Simulation summary

CoPtW2P4 (space group P-3m1, #164) by HSE06 -> DOS near E_F (about ±0.2 eV) 0.231 states/eV per atom
Ga4AlAs2Bi3 (space group Imm2, #44) by WC -> DOS near E_F (about ±0.2 eV) 0.044 states/eV per atom
Fe2P-type CoNiP by PBEsol -> DOS near E_F (about ±0.2 eV) 0.680 states/eV per atom
TiTaNb2 (space group F-43m, #216) by HISS+SOC -> DOS near E_F (about ±0.2 eV) 1.341 states/eV per atom, mean Fermi speed 4.457 10⁵ m/s
Ru2CoAl4 (space group R-3m, #166) by SOGGA -> DOS near E_F (about ±0.2 eV) 0.508 states/eV per atom
SiGe2 (space group Pnnm, #58) by HSE12s -> DOS near E_F (about ±0.2 eV) 0.261 states/eV per atom
MnCuP4 (space group P2/m, #10) by LDA -> DOS near E_F (about ±0.2 eV) 0.371 states/eV per atom
Cd5Se3Te2 (space group Immm, #71) by r2SCAN -> DOS near E_F (about ±0.2 eV) 0.167 states/eV per atom
MnFe2ZnN (space group P4/mmm, #123), (110)-plane biaxial strain: +2% by HSE06 -> DOS near E_F (about ±0.2 eV) 0.232 states/eV per atom, electron spin polarization in an energy window around E_F -49.58 %, maximum local spin moment 3.559 Bohr magnetons, E(ε) − E(0) 3.230 meV/atom, average in-plane stress (tensile positive) 3.437 GPa
VAgGa2 (space group P4/mmm, #123) by r2SCAN+D3(BJ)-ATM -> DOS near E_F (about ±0.2 eV) 0.412 states/eV per atom, ħω_p (directional average) 4.027 eV, Drude ħω_p (ab-plane component) 4.076 eV, unscreened plasma frequency along c 3.926 eV, bulk resistivity × MFP, directional mean 15.91 10⁻¹⁶ Ω m², product of resistivity and electron mean free path in the ab plane 15.23 10⁻¹⁶ Ω m²
Y2Al (space group I4/mcm, #140), using the Y2Ga cell parameters by PBEsol -> DOS near E_F (about ±0.2 eV) 1.498 states/eV per atom, ħω_p (directional average) 2.876 eV, Drude ħω_p (ab-plane component) 2.522 eV, unscreened plasma frequency along c 3.476 eV, bulk resistivity × MFP, directional mean 13.94 10⁻¹⁶ Ω m², product of resistivity and electron mean free path in the ab plane 15.03 10⁻¹⁶ Ω m²
TaTiRu6 (space group P4/mmm, #123) by HISS+SOC -> DOS near E_F (about ±0.2 eV) 0.875 states/eV per atom
LaAuGa6 (space group P4/mmm, #123), at 15 GPa by HSE06 -> DOS near E_F (about ±0.2 eV) 0.171 states/eV per atom
Ta2Zr2GeSi (space group P4mm, #99) by PBEsol -> DOS near E_F (about ±0.2 eV) 0.645 states/eV per atom
Zr2NbN (space group P63/mmc, #194) by PBEsol -> DOS near E_F (about ±0.2 eV) 0.926 states/eV per atom
Sc2SiS (space group R-3m, #166) by MS-B86bl -> DOS near E_F (about ±0.2 eV) 0.280 states/eV per atom, mean Fermi speed 4.765 10⁵ m/s
TaAlRu4 (space group F-43m, #216) by PBEsol -> DOS near E_F (about ±0.2 eV) 1.095 states/eV per atom, G_VRH 56.83 GPa, isotropic Young's modulus in the Voigt–Reuss–Hill (VRH) scheme 159.0 GPa, elastic stiffness constant C11 307.1 GPa, elastic stiffness constant C12 239.0 GPa, elastic stiffness constant C44 80.10 GPa
B3AlP2As2 (space group R3m, #160) by LDA -> DOS near E_F (about ±0.2 eV) 0.145 states/eV per atom
Si2Ge3C (space group Imm2, #44), at 10 GPa by GFN1-xTB (tight binding) -> DOS near E_F (about ±0.2 eV) 0.043 states/eV per atom
AgCu (space group P63/mmc), on the lattice of SnCu by r2SCAN -> DOS near E_F (about ±0.2 eV) 0.288 states/eV per atom, mean Fermi speed 8.334 10⁵ m/s, ħω_p (directional average) 6.599 eV, Drude ħω_p (ab-plane component) 6.153 eV, unscreened plasma frequency along c 7.411 eV, bulk resistivity × MFP, directional mean 12.02 10⁻¹⁶ Ω m²
Ta2Nb2Pt (space group Cm, #8), under uniaxial strain of +1.2% in the [010] direction by HISS -> DOS near E_F (about ±0.2 eV) 0.572 states/eV per atom, E(ε) − E(0) 1.142 meV/atom, uniaxial stress σ (positive in tension) 2.049 GPa
TiCuAl2 (space group R3m, #160) by r2SCAN -> DOS near E_F (about ±0.2 eV) 0.381 states/eV per atom, ħω_p (directional average) 3.718 eV, Drude ħω_p (ab-plane component) 4.389 eV, unscreened plasma frequency along c 1.716 eV, bulk resistivity × MFP, directional mean 18.91 10⁻¹⁶ Ω m², product of resistivity and electron mean free path in the ab plane 13.79 10⁻¹⁶ Ω m²
ScTi3Sb2P2 (space group P3m1, #156) by LDA -> DOS near E_F (about ±0.2 eV) 0.632 states/eV per atom
InMgBi (space group F-43m, #216), at 3 GPa by PBEsol -> DOS near E_F (about ±0.2 eV) 0.283 states/eV per atom, mean Fermi speed 7.371 10⁵ m/s